compound  symmetry  system  theory  remark  only stable charge state q [e]
BiSbTe3  P2/m  Er on Sb's site, an ordered alloy  DD-RSH-CAM  this method missed its lab check  0.00
cubic ordered In<sub>0.25</sub>Al<sub>0.75</sub>As  P-43m  Sc<sub>Al</sub>, an ordered alloy  r2SCAN with HSE06 band edges  -  0.00